HSEsol+SOC run on Ga₄BAs₃Sb₂ in Cm, #8 finished: computed band gap = 0.82 eV
DD-r²SCANH run on RbLi₂BiBr₃Cl₃ in P1, #1 finished: computed band gap = 5.96 eV
HSE06 run on Cd₂MgHg₂ZnS₆ in Cm, #8 finished: computed band gap = 1.85 eV
PBEsol+D3(BJ) run on BeCaSSe in P3m1, #156 finished: computed band gap = 1.51 eV
PBEsol run on Ga₂AlBSb₄ in P3m1, #156, -2% biaxial strain in the (0001) plane finished: computed band gap = 0.00 eV
HSE06 run on Lu3BiSb2O6 in C2/m finished: computed band gap = 0.00 eV
HSE06 run on PtIr in Pmmn finished: computed band gap = 0.00 eV
DD-r²SCANH run on LiMgTeI in P3m1, #156 finished: computed band gap = 4.39 eV
B3PW91 run on MgGeP2O8 in C2/m, -1% uniaxial strain along [001] finished: computed band gap = 5.72 eV
r2SCAN run on Cs₂CoS₂F in P-3m1, #164, +1.5% uniaxial strain along [0001] finished: computed band gap = 1.35 eV
HSE06 run on KHI₂ in P6₃/mmc, #194 finished: computed band gap = 4.74 eV
DD-r²SCANH run on NaBeAs in P63/mmc, on the lattice of NaBeSb finished: computed band gap = 2.12 eV
DD-r²SCANH run on ZrSe₂I₂ in C2/m, #12, +1% biaxial strain in the (001) plane finished: computed band gap = 2.37 eV
HSEsol run on MgCd₃STe₃ in Pm, #6 finished: computed band gap = 1.22 eV
r2SCAN run on rock-salt lead selenide in Fm-3m, #225, +1.8% shear strain between [001] and [110] finished: computed band gap = 0.54 eV [experimental value: unstrained PbSe (cubic, Fm-3m): band gap = 0.27 eV (300 K)]
MN15-L run on ScIn3BN5 in R3m finished: computed band gap = 0.50 eV
r²SCANh run on AcSBr in P4/nmm, #129 finished: computed band gap = 4.20 eV
HSE06 run on francium gallium oxide (FrGaO₂) in I-42d, #122, -3.6% biaxial strain in the (001) plane finished: computed band gap = 4.60 eV
HISS run on Ru₄GeSi₃ in R3, #146, at 8 GPa finished: computed band gap = 0.95 eV
PBEsol run on GeZr2O6 in Cm finished: computed band gap = 2.62 eV
M06-SX run on Si₇C in P-4m2, #115, +1% biaxial strain in the (001) plane (remark: doubtful) finished: computed band gap = 0.27 eV
DD-r²SCANH run on epsilon-Bi2O3 in Pccn finished: computed band gap = 3.88 eV [experimental value: Bi2O3 (phase not stated): band gap = 2.8 eV (n-type)]
r²SCAN+D3(BJ) run on LaSc₂Br₃At₆ in Cm, #8 finished: computed band gap = 1.13 eV
RS-DDH run on Mg2SSe in R-3m, -0.5% biaxial strain in the (0001) plane finished: computed band gap = 3.08 eV
HSE03 run on magnesium lanthanum gold germanide (MgLaAuGe₂) in I-4m2, #119 finished: computed band gap = 0.00 eV
HISS run on copper gallium tungsten oxide (CuGaW₂O₆) in R3, #146, +0.8% biaxial strain in the (0001) plane finished: computed band gap = 0.00 eV
HSEsol+SOC run on IrNiCu₄ intermetallic in P4/mmm, #123 finished: computed band gap = 0.00 eV
r²SCAN+SOC run on Zn₇S₄TeSe₂ in Cm, #8 finished: computed band gap = 1.39 eV
rSCAN run on cesium zinc phosphide (Cs₄ZnP₂) in R-3m, #166, -0.8% biaxial strain in the (0001) plane finished: computed band gap = 1.14 eV
HSE12s run on Mo₃Ag intermetallic in P2/m, #10 finished: computed band gap = 0.00 eV
HSE06 run on lead magnesium tin sulfide (Pb₂MgSnS₄) in Pmm2, #25, on the lattice of Pb2CdSnS4 finished: computed band gap = 0.17 eV
r2SCAN run on GaBNP in P3m1, at 4 GPa finished: computed band gap = 0.84 eV